Simulation summary

reaction [Cu(H2O)4]⁺ + C2H8N2 ⇌ [Cu(C2H8N2)(H2O)]⁺ + 3 H2O in water, ligand, in any protonation state: ethylenediamine | ωB97M-V/C-PCM//B3LYP-D4 with no outer waters (remark: the same calculation in ωB97M-V/SMD missed its lab check) | log₁₀ K_bind (25 °C): 12.9
the aqueous equilibrium [Y(H2O)8]³⁺ + NH3 ⇌ [Y(NH3)(H2O)7]³⁺ + H2O | ωB97M-V/SMD//B3LYP-D4 with 12 explicit outer waters (remark: this method missed its lab check; the method's mean absolute error on like measurements is 1.8 log units) | log₁₀ K_bind (25 °C): 2.2 | standard Gibbs free energy change for the reaction at 25 °C: -12.6 kJ mol⁻¹
aqueous equilibrium [Sc(H2O)7]³⁺ + F⁻ ⇌ [ScF(H2O)5]²⁺ + 2 H2O | LC-ωPBE-D3(BJ)/SMD//B3LYP-D4 with no outer waters (remark: the same calculation in ωB97M-V/SMD missed its lab check; the method's mean absolute error on like measurements is 8.8 log units) | log₁₀ K_bind (25 °C): 26.1
formation of [Al(C2H6O2)(H2O)5]³⁺ from [Al(H2O)6]³⁺ and C2H6O2 in water with loss of H2O, ligand, in any protonation state: ethylene glycol | ωB97M-V/SMD//B3LYP-D4 with 12 explicit outer waters (remark: this method missed its lab check; the method's mean absolute error on like measurements is 1.8 log units) | log₁₀ K_bind (25 °C): -1.4 | standard Gibbs free energy change for the reaction at 25 °C: 7.9 kJ mol⁻¹
reaction [Fe(H2O)6]³⁺ + C2H4NO2⁻ ⇌ [Fe(C2H4NO2)(H2O)4]²⁺ + 2 H2O in aqueous solution, ligand, in any protonation state: acetohydroxamate | LC-ωPBE-D3(BJ)/SMD//B3LYP-D4 with no outer waters (remark: the same calculation in ωB97M-V/SMD missed its lab check; the method's mean absolute error on like measurements is 8.8 log units) | log₁₀ K_bind (25 °C): 31.7
the aqueous equilibrium [Hg(H2O)6]²⁺ + SO4²⁻ ⇌ [Hg(SO4)(H2O)5] + H2O, ligand, in any protonation state: sulfate | ωB97M-V/SMD//B3LYP-D4 with 12 explicit outer waters plus a DLPNO-CCSD(T) correction found without them (remark: the same calculation in ωB97M-V/SMD missed its lab check; the method's mean absolute error on like measurements is 2.3 log units) | log₁₀ K_bind (25 °C): 4.2
the aqueous equilibrium [Fe(H2O)6]³⁺ + NO2⁻ ⇌ [Fe(NO2)(H2O)5]²⁺ + H2O, ligand, in any protonation state: nitrite | PBE0-D3(BJ)/SMD//B3LYP-D4 with no outer waters (remark: the same calculation in ωB97M-V/SMD missed its lab check; the method's mean absolute error on like measurements is 8.8 log units) | log₁₀ K_bind (25 °C): 8.1
complex formation equilibrium [Ga(H2O)6]³⁺ + C3H10N2 ⇄ [Ga(C3H10N2)(H2O)4]³⁺ + 2 H2O in aqueous medium, ligand, in any protonation state: 1,3-diaminopropane | PBE0-D3(BJ)/SMD//B3LYP-D4 with 12 explicit outer waters (remark: the same calculation in ωB97M-V/SMD missed its lab check; the method's mean absolute error on like measurements is 2.2 log units) | log₁₀ K_bind (25 °C): 10.8
the aqueous equilibrium [CoF4(H2O)2]⁻ + F⁻ ⇌ [CoF5(H2O)]²⁻ + H2O | ωB97M-V/SMD//B3LYP-D4 with 12 explicit outer waters (remark: this method missed its lab check; the method's mean absolute error on like measurements is 1.8 log units; a species may have a lower form) | log₁₀ K_bind (25 °C): -1.5 | standard Gibbs free energy change for the reaction at 25 °C: 8.5 kJ mol⁻¹
the aqueous equilibrium [Ba(H2O)9]²⁺ + NH3 ⇌ [Ba(NH3)(H2O)8]²⁺ + H2O | LC-ωPBE-D3(BJ)/SMD//B3LYP-D4 with no outer waters (remark: the same calculation in ωB97M-V/SMD missed its lab check; the method's mean absolute error on like measurements is 8.8 log units) | log₁₀ K_bind (25 °C): -0.9
[In(H2O)6]³⁺(aq) + C2O4²⁻(aq) ⇌ [In(C2O4)(H2O)4]⁺(aq) + 2 H2O, ligand, in any protonation state: oxalate | PBE0-D3(BJ)/SMD//B3LYP-D4 with no outer waters (remark: the same calculation in ωB97M-V/SMD missed its lab check; the method's mean absolute error on like measurements is 8.8 log units) | log₁₀ K_bind (25 °C): 20.3
the aqueous equilibrium [In(H2O)6]³⁺ + C6H4N3⁻ ⇌ [In(C6H4N3)(H2O)5]²⁺ + H2O, ligand, in any protonation state: benzotriazole | r2SCAN-D4/SMD//B3LYP-D4 with 12 explicit outer waters (remark: the same calculation in ωB97M-V/SMD missed its lab check; the method's mean absolute error on like measurements is 1.9 log units) | log₁₀ K_bind (25 °C): 4.0
binding of C2O4²⁻ to [Cu(C2O4)(H2O)4] in water to give [Cu(C2O4)2(H2O)]²⁻ and 3 H2O, ligand, in any protonation state: oxalate | PBE0-D3(BJ)/SMD//B3LYP-D4 with 12 explicit outer waters (remark: the same calculation in ωB97M-V/SMD missed its lab check; the method's mean absolute error on like measurements is 2.2 log units) | log₁₀ K_bind (25 °C): 5.8
formation of [Ru(NH3)5(H2O)]³⁺ from [Ru(NH3)4(H2O)2]³⁺ and NH3 in water with loss of H2O | LC-ωPBE-D3(BJ)/SMD//B3LYP-D4 with no outer waters (remark: the same calculation in ωB97M-V/SMD missed its lab check; the method's mean absolute error on like measurements is 8.8 log units) | log₁₀ K_bind (25 °C): 9.2
the aqueous equilibrium [Mg(H2O)6]²⁺ + NO3⁻ ⇌ [Mg(NO3)(H2O)5]⁺ + H2O, ligand, in any protonation state: nitrate | ωB97M-V/SMD//B3LYP-D4 with 12 explicit outer waters (remark: this method missed its lab check; the method's mean absolute error on like measurements is 1.8 log units) | log₁₀ K_bind (25 °C): 0.0 | standard Gibbs free energy change for the reaction at 25 °C: 0.2 kJ mol⁻¹
the aqueous equilibrium [Ag(NH2OH)(H2O)2]⁺ + NH2OH ⇌ [Ag(NH2OH)2(H2O)2]⁺, ligand, in any protonation state: hydroxylamine | PBE0-D3(BJ)/SMD//B3LYP-D4 with 12 explicit outer waters (remark: the same calculation in ωB97M-V/SMD missed its lab check; the method's mean absolute error on like measurements is 2.2 log units) | log₁₀ K_bind (25 °C): 2.0
the aqueous equilibrium [Cd(H2O)7]²⁺ + C6H5N3 ⇌ [Cd(C6H5N3)(H2O)5]²⁺ + 2 H2O, ligand, in any protonation state: benzotriazole | r2SCAN-D4/SMD//B3LYP-D4 with no outer waters (remark: the same calculation in ωB97M-V/SMD missed its lab check; the method's mean absolute error on like measurements is 8.8 log units) | log₁₀ K_bind (25 °C): 0.1
the aqueous equilibrium [Bi(H2O)8]³⁺ + C6H5O7³⁻ ⇌ [Bi(C6H5O7)(H2O)4] + 4 H2O, ligand, in any protonation state: citrate | PBE0-D3(BJ)/SMD//B3LYP-D4 with 12 explicit outer waters (remark: the same calculation in ωB97M-V/SMD missed its lab check; the method's mean absolute error on like measurements is 2.2 log units) | log₁₀ K_bind (25 °C): 20.6
the aqueous equilibrium [Ag(CN)3]²⁻ + CN⁻ ⇌ [Ag(CN)4]³⁻, ligand, in any protonation state: cyanide | r2SCAN-D4/SMD//B3LYP-D4 with no outer waters (remark: the same calculation in ωB97M-V/SMD missed its lab check; the method's mean absolute error on like measurements is 8.8 log units) | log₁₀ K_bind (25 °C): -1.4
aqueous complex formation ([Fe(H3SiO4)(H2O)5]^2+ + H3SiO4^- = [Fe(H3SiO4)2(H2O)4]^+ + H2O), ligand, in any protonation state: silicate | ωB97M-V/SMD//B3LYP-D4 with 12 explicit outer waters (remark: this method missed its lab check; the method's mean absolute error on like measurements is 1.8 log units) | log₁₀ K_bind (25 °C): 5.1 | standard Gibbs free energy change for the reaction at 25 °C: -29.2 kJ mol⁻¹
the aqueous equilibrium [Zn(H2O)6]²⁺ + C3H10N2 ⇌ [Zn(C3H10N2)(H2O)4]²⁺ + 2 H2O, ligand, in any protonation state: 1,3-diaminopropane | DLPNO-CCSD(T)/CBS//B3LYP-D4 plus ωB97M-V/SMD solvation with no outer waters (remark: the same calculation in ωB97M-V/SMD missed its lab check; the method's mean absolute error on like measurements is 9.5 log units) | log₁₀ K_bind (25 °C): 11.5
the aqueous equilibrium [Co(H2O)6]³⁺ + C2H6O7P2²⁻ ⇌ [Co(C2H6O7P2)(H2O)4]⁺ + 2 H2O, ligand, in any protonation state: 1-hydroxyethane-1,1-diphosphonate | LC-ωPBE-D3(BJ)/SMD//B3LYP-D4 with no outer waters (remark: the same calculation in ωB97M-V/SMD missed its lab check; the method's mean absolute error on like measurements is 8.8 log units) | log₁₀ K_bind (25 °C): 28.5
aqueous equilibrium [Ag(NH3)2]⁺ + NH3 ⇌ [Ag(NH3)3]⁺ | r2SCAN-D4/SMD//B3LYP-D4 with no outer waters (remark: the same calculation in ωB97M-V/SMD missed its lab check; the method's mean absolute error on like measurements is 8.8 log units) | log₁₀ K_bind (25 °C): -1.7
formation of [Cu(NH3)2(H2O)4]²⁺ from [Cu(NH3)(H2O)4]²⁺ and NH3 in water | ωB97M-V/SMD//B3LYP-D4 with 12 explicit outer waters (remark: this method missed its lab check; the method's mean absolute error on like measurements is 1.8 log units) | log₁₀ K_bind (25 °C): 5.5 | standard Gibbs free energy change for the reaction at 25 °C: -31.1 kJ mol⁻¹